When the intermediate formed when H2O2 oxidizes the Si-Ge bond of the SiGe model cluster SiF3-Ge(GeH3)3 in water (3 further explicit waters, etchant at 1 mol/L, multistep oxidation; at this point: adduct) is calculated with B3LYP-D4/C-PCM, the Si-Ge distance (bond to the leaving group) is 2.409 Å, the Si-O distance (new bond) is 1.799 Å and the angle between the new bond and the bond to the leaving group is 86 degrees.